crystal  symmetry  theory  remark  net magnetic moment μ [μB per atom]
Co1 F4 K1  No. 63  HSE06  -  0.00
AcSI  Pnma  r2SCAN  -  0.00
Li3BO3  R3c  r2SCAN  -  0.00
Ce3 Si1  No. 221  r2SCAN  -  0.89
Cu1 Se2 Tl1 Zn1  No. 119  r2SCAN  -  0.00
MnCl2 (manganous chloride)  No. 12  PBE  -  0.00
Ba2V3O9·H2O  No. 8  r2SCAN+U  the magnetic order is undecided  0.06
MnO2  Pa-3  r2SCAN  -  0.00